First-principles data

## cubic BN (F-43m) containing 5.3×10²¹ cm⁻³ substitutional Se on N sites (6.25% site fraction), periodically doped with neutral impurities, r2SCAN cell parameters from before doping, excluding SOC
HSE06 on r2SCAN geometries results
remark: this method missed its lab check; the Fermi level is uncertain
Fermi level relative to the valence band maximum: 5.958 eV

## orthorhombic Pmc2₁ MgZnO₂ with Ga at 2.6×10²¹ cm⁻³ on 12.5% of Mg sites, ordered alloy supercell, periodic charge-neutral doping, pristine r2SCAN lattice constants, SOC not included
DFT (r2SCAN) results
remark: the same calculation in HSE06 missed its lab check
Fermi level relative to the valence band maximum: 3.990 eV
optical band gap widening: 1.359 eV
electron conductivity effective mass: 0.607 m_0
plasma energy Ep without background dielectric screening: 2.45 eV

## cubic BN (F-43m) with Si on 6.25% of the B sites (5.3×10²¹ cm⁻³), periodic array of neutral dopants, at the undoped r2SCAN lattice, no spin-orbit coupling
LAK on r2SCAN geometries results
remark: the same calculation in HSE06 missed its lab check; the Fermi level is uncertain
Fermi level relative to the valence band maximum: 6.303 eV

## bulk AlSb (F-43m) in which Te substitutes for 6.25% of the Sb (N_Te = 1.1×10²¹ cm⁻³), ordered doping with neutral centers, lattice parameters constrained to undoped r2SCAN+rVV10 values, excluding spin-orbit coupling
HSE06 on r2SCAN geometries results
remark: this method missed its lab check; the sampled k-points may miss some valleys
Fermi level relative to the valence band maximum: 2.003 eV
electron conductivity effective mass: 0.389 m_0
plasma energy Ep without background dielectric screening: 1.95 eV

## cubic SrTiO₃ (Pm-3m) containing 1.0×10²¹ cm⁻³ substitutional Sb on Ti sites (6.25% site fraction), periodically doped with neutral impurities, r2SCAN cell parameters from before doping, excluding SOC
TASK on r2SCAN geometries results
remark: the same calculation in HSE06 missed its lab check; forms that distort the whole host were lower
Fermi level relative to the valence band maximum: 3.051 eV
electron conductivity effective mass: 0.796 m_0
plasma energy Ep without background dielectric screening: 1.35 eV

## InN:O (P6₃mc) with [O] = 8.9×10²⁰ cm⁻³ (2.78% of N sites), periodically doped with neutral impurities, r2SCAN cell parameters from before doping, excluding SOC
HSE06 on r2SCAN geometries results
remark: this method missed its lab check
Fermi level relative to the valence band maximum: 2.113 eV
optical band gap widening: 1.623 eV
electron conductivity effective mass: 0.383 m_0
plasma energy Ep without background dielectric screening: 1.79 eV

## MgZnO2 (Pmc21) with Nb on 3.12% of the Mg sites (6.6×10²⁰ cm⁻³), ordered alloy, periodic array of neutral dopants, at the undoped r2SCAN lattice, no spin-orbit coupling
LAK on r2SCAN geometries results
remark: the same calculation in HSE06 missed its lab check
Fermi level relative to the valence band maximum: 3.570 eV
optical band gap widening: 0.720 eV
electron conductivity effective mass: 0.445 m_0
plasma energy Ep without background dielectric screening: 1.43 eV

## cubic BN (F-43m) with S on 6.25% of the N sites (5.3×10²¹ cm⁻³), periodic array of neutral dopants, at the undoped r2SCAN lattice, no spin-orbit coupling
LAK on r2SCAN geometries results
remark: the same calculation in HSE06 missed its lab check; the Fermi level is uncertain
Fermi level relative to the valence band maximum: 5.962 eV